First-principles data

Ni3NCl3 in Pm-3m by PBEsol -> near-Fermi-level density of states (DOS, window half-width ≈ 0.2 eV) 0.679 states/eV per atom
NbOSe in Cmmm by AM05 -> formation enthalpy -1.51 eV/atom
MgCdZn2O4 in Pm by PBEsol -> calculated band gap 0.76 eV
lithium orthoantimonate in I4/mmm, +2.4% biaxial (001) strain at constant perpendicular cell length by HSEsol -> calculated band gap 3.33 eV
GaAl2N2As in I-4m2 by rev-vdW-DF2 -> average volume per atom 14.6 Å^3/atom
BaSrTa2O6 in P4/mmm by MACE-MPA-0 (machine-learned potential) -> average volume per atom 13.7 Å^3/atom
Zn2AsBr in R3m by HSEsol -> calculated Eg (direct) 0.260 eV
In5BN6 in P31m by SCAN -> electron effective mass 0.06 m_e
SnCdSSe in Pmc21, with the lattice vectors of SnGeSSe by rVV10 -> avg. NN distance rNN 2.734 Å, mean distance d_avg of the 3 nearest atoms from the Cd site 2.721 Å
MnFeNi6 in P4/mmm by PBE -> near-Fermi-level density of states (DOS, window half-width ≈ 0.2 eV) 0.706 states/eV per atom, degree of spin polarisation around EF -39.75 %, highest spin moment of any atom 3.241 μ_B
TiWMoSi6 in Fmm2 by rev-vdW-DF2 -> near-Fermi-level density of states (DOS, window half-width ≈ 0.2 eV) 0.328 states/eV per atom
CaCuOS in Cmcm by PBE -> crystal density 4.054 g/cm3, avg. NN distance rNN 2.186 Å, unit-cell edge length a 3.449 Å, lattice parameter b 12.62 Å, c-axis lattice parameter 5.710 Å, mean distance d_avg of the 2 nearest atoms from the Cu site 2.034 Å
HfMo in P-6m2, with the lattice vectors of HfV by PBEsol -> avg. NN distance rNN 2.839 Å, mean distance d_avg of the 12 nearest atoms from the Mo site 2.931 Å
Zr3WGe3Si5 in P2, +6.75% shear strain between [010] and [100] by LDA -> calculated band gap 0.00 eV
MgCdSn2O6 in R3, +5.4% shear, axes [11-20] and [0001] by PBE+D3(BJ) -> electron effective mass 0.20 m_e
Fe2InO4 in R-3m by PBEsol -> unit-cell edge length a 3.368 Å, c-axis lattice parameter 25.29 Å, crystal density 5.826 g/cm3, avg. NN distance rNN 1.998 Å, d_min(Fe–first shell) 1.953 Å, largest Fe–ligand distance in the first coordination shell 2.187 Å; vs observed: a = 3.33 Å ((1,1)-type)
PdGeAs in F-43m, with the lattice vectors of NiGeAs by MACE-MPA-0 (machine-learned potential) (remark: without LO-TO splitting) -> highest phonon wavenumber at q = 0 (without LO–TO splitting) 199 cm⁻¹
Ni3Sn4 in C2/m by PBE -> d_min(Ni–first shell) 2.556 Å, largest Ni–ligand distance in the first coordination shell 2.785 Å
gallium orthoniobate in C2/m, +0.75% (010) biaxial strain by PBEsol -> calculated Eg (direct) 3.833 eV
Nb2VN3 in Immm, at 1.5 GPa by BLYP -> net magnetization 0.25 μ_B/atom
Zn2SSe in P3m1, under uniaxial strain of +2% in the [11-20] direction by Stillinger-Weber (force field) -> average volume per atom 21.6 Å^3/atom
PbLaScO4 in I4mm, -1.5% uniaxial strain along [001] by PBEsol -> average strain perpendicular to the loading direction 0.661 %
Cd2GeSiO6 in R3, under uniaxial strain of +0.8% in the [0001] direction by r2SCAN -> unit-cell edge length a 4.991 Å, c-axis lattice parameter 15.13 Å, crystal density 6.434 g/cm3, avg. NN distance rNN 1.892 Å, d_min(Cd–first shell) 2.186 Å, largest Cd–ligand distance in the first coordination shell 2.191 Å
TiSnO4 in Cmmm, with the lattice vectors of GeSnO4 by PBEsol -> avg. NN distance rNN 1.944 Å, mean distance d_avg of the 6 nearest atoms from the Ti site 1.944 Å